DFT results

(001)-oriented C54 TiSi2 surface, 10.6 Å film
functional: PW91
workfunction: 3.72 eV
measured: TiSi2 (Fddd): work function 3.95 eV

B2CTe (R3m), sheet, 1 layer
functional: r²SCAN+rVV10+SOC
remark: doubtful
workfunction: 3.89 eV

(11-20)-oriented B2NP surface (P3m1, #156), 8.6 Å film
functional: PBEsol
electron affinity (EA): 3.98 eV

PbSi5 (P3m1, #156), Ga substitutional on Pb, 1 in 4
functional: LDA
mean density of states in a window of roughly ±0.4 eV centred on E_F: 0.113 states/eV per atom

Ge2Bi2S2Te3 (Cm, #8)
functional: PBEsol
heat of formation: -0.14 eV per atom

Zn2SiO4-II
functional: HSE03
theoretical maximum gap around the Fermi energy: 4.495 eV
theoretical energy of the lowest unoccupied state relative to the highest occupied state: 4.495 eV
measured: Zn2SiO4 (willemite, R-3): band gap 5.4 eV

Cd3Hg3Se2Te4 (P1), Sb substituting for Se (site 1 of 2), 1 in 4
functional: r²SCAN
lattice constant a: 4.579 Å
cell parameter along the b axis: 7.830 Å
c: 12.09 Å
⟨d⟩ from the doped site to its 4 NNs: 2.753 Å
relative variation of the volume per atom: 1.159 %

B2 MoW (Pm-3m)
functional: SCAN
cell volume per atom: 15.5 A^3/atom

CdZnCl2Br2 (Cm), sheet, 1 layer
functional: LDA
heat of formation: -1.19 eV per atom

(11-20)-oriented Mg2Sn2As3 surface (R3m, #160), 10.1 Å film
functional: PBE
workfunction: 4.18 eV

Bi2Sb2SeTe2S3, two-dimensional structure
functional: PBE0@PBE
ionization energy: 5.90 eV

(100)-oriented NbWO4 surface (Cmmm, #65), 14.0 Å film
functional: LDA
workfunction: 5.08 eV

(010)-oriented Zr3CN2 surface (Immm, #71), 9.3 Å film
functional: PBE
mean NN distance: 2.220 Å
film thickness measured between the outermost atomic centers: 7.032 Å
shortest interatomic distance d_min: 2.122 Å

SnSO4 (Pnma), sheet, 2 layers
functional: HSE06@PBE
ionization energy: 8.84 eV

ordered GaSb0.125As0.875 (P-4m2, #115), far pair
functional: PBE
minimum Sb–Sb separation: 5.827 Å

(110)-oriented ZrPtSi surface (F-43m, #216), 4.3 Å film
functional: PBEsol
mean NN distance: 2.477 Å
film thickness measured between the outermost atomic centers: 2.292 Å
shortest interatomic distance d_min: 2.452 Å

ordered Ga0.5Al0.5P (Pmn21, #31)
functional: PBEsol
cell volume per atom: 20.3 A^3/atom

PtCuAl3 (P3m1, #156), neutral Cu-on-Pt antisite defect, 30-atom cell
functional: revPBE
mean density of states in a window of roughly ±0.4 eV centred on E_F: 0.230 states/eV per atom

Li2AlGaTe4 (I-4)
functional: LDA
hole effective mass (harmonic mean over directions): 0.371 m₀

Sn2CSi (P3m1), (11-20) surface, 7.8 Å film
functional: SevenNet-l3i5 (machine-learned potential)
surface energy: 0.60 J m⁻²

(010)-oriented SnHfS3 surface (Pnma, #62), 3.7 Å film
functional: PBEsol
ionization energy: 6.13 eV

Bi6Sb2Se11S, two-dimensional structure
functional: HSE06@PBE
ionization energy: 6.00 eV

(001)-oriented scheelite-type ZrGeO4 surface, 5.3 Å film
functional: PBE
theoretical E_g^dir: 3.892 eV

ZrCl4 (P2/c, #13)
functional: LDA
heat of formation: -2.07 eV per atom
measured: formation enthalpy -234.17 kcal/mol (298 K, chlorination calorimetry)